Calculations on a Zr atom (in C6H18N3Zr; bonded to 3 N, and to 3 O of the surface) of the adsorbed product of the step O-H* + Zr(NMe2)4 → O-Zr(NMe2)3* + HNMe2 on hydroxylated anatase TiO2(001) surface (4.7 terminal OH/nm²) (coverage 0.78 per nm²) with HSE06 ΔSCF on r2SCAN+rVV10 geometries (remark: its lab check passed, but had no case like this; the real surface's full reconstruction is left out; its calibration, in a metal, may not carry over; the product may have lower forms; less sure for a transition metal in a compound) yield a Zr 3d5/2 BE (vs. E_vac of the adsorbate-free surface, one-point calibration to experiment) of 186.69 eV.
With DFT-r2SCAN, we obtain for Sb-doped wurtzite AlN with Sb on 8.33% of cation sites (stress-free, one quasi-random Al44Sb4N48 cell, uniform polarization reversal through the layered hexagonal structure) (remark: not checked against measurements; an electronic state is unsure) a reaction energy of polarization switching, E_final − E_initial, without dopant rearrangement of 0.9 meV per formula unit.
With r2SCAN+rVV10, we obtain for 2H-MoTe2 (P63/mmc) with V on 12.5% of the Mo sites (1.6×10²¹ cm⁻³) (bulk layered crystal, periodic array of neutral dopants, at the undoped r2SCAN+rVV10 lattice, site symmetry -6m2) (remark: not checked against measurements) a mean nearest-neighbour distance of vanadium of 2.680 Å, a displacement of the V atom from its ideal lattice site of 0.00 Å, a total spin moment per impurity of 0.91 Bohr magnetons and an avg. NN bond length of the replaced host atom (undoped) of 2.722 Å.
With optB88-vdW//rev-vdW-DF2, we obtain for surface decomposition of SiBr2I* to SiBr2* + I* on the Si termination of Mo5Si3(110) (remark: the same calculation in rev-vdW-DF2 missed its lab check; further bonds break past the saddle) an activation energy from the adsorbed reactant of 0.16 eV.